{"compound": "(11-20) AuInBi surface", "space_group": "P6_3mc", "system": "t_film = 9.0 Å", "method": "r²SCAN+SOC", "remark": "doubtful", "work function φ [eV]": 3.79}